First-principles data

Ba3STe2 (space group I4/mmm) was studied in LDA, where its volume equals 37.5 A^3/atom.
Within r2SCAN, GaAl4Sb3As2 (space group R3m, #160) is found to have a formation energy from the elements of -0.34 eV/atom.